Computed values

r2SCAN+rVV10 with HSE06 band edges run on SnO on Mo0.25W0.75Se2 (remark: this method failed a lab check: barrier for holes) finished: hole barrier from the lower sheet into the upper = 0.818 eV
r2SCAN+rVV10 run on MgCl₂(0001) on a Te₂O₅(001) substrate finished: work of separation = 0.150 J/m², shortest distance across = 2.99 Å, interface dipole = -0.0832 eV
r2SCAN+rVV10 run on Sr₃Al₂As₄ (space group C2/c) finished: volume = 27 Å³/atom
r2SCAN+rVV10 run on TiN(100) on a PrOCl(001) substrate finished: shortest distance across = 2.72 Å, interface dipole = -0.212 eV
r2SCAN+rVV10 with HSE06 band edges run on Sr(0001)/MoSe₂(0001) stack (remark: this method failed a lab check: a barrier's change between two metals on one substrate) finished: electron barrier = 0.436 eV, hole barrier = 0.965 eV
r2SCAN+rVV10 with HSE06 band edges run on LaSF(001)/MoSe₂(0001) interface finished: valence offset (film less substrate) = -1.59 eV, conduction offset (film less substrate) = -0.639 eV
r2SCAN+rVV10 run on K₂S₃(010) on a Cu₂ZnSnS₄(001) substrate finished: work of separation = 0.928 J/m², shortest distance across = 2.24 Å
r2SCAN+rVV10 run on TaIr₃(111) on a PdTe₂(0001) substrate finished: work of separation = 2.24 J/m², shortest distance across = 2.59 Å, contact potential = 0.632 eV
r2SCAN+rVV10 run on Pt(100) on a PbClF(001) substrate (remark: this method failed a lab check: work of separation) finished: work of separation = 0.935 J/m²
r2SCAN+rVV10 with HSE06 band edges run on single-layer GeS/Co(10-10) interface (remark: the sheet didn't stay whole; this method failed a lab check: a barrier's change between two contacts, against spectra) finished: electron barrier = 0.795 eV, hole barrier = 1.60 eV
r2SCAN+rVV10 run on YF₃(010) on a cubic BN(110) substrate finished: work of separation = 1.16 J/m², shortest distance across = 1.54 Å, interface dipole = -1.06 eV
r2SCAN run on a-SiO₂–Zr₃Co interface (remark: a learned potential made the glass) finished: effective work function = 3.59 eV, work function of the parted electrode = 3.24 eV, unrelaxed work of separation = 2.81 J/m²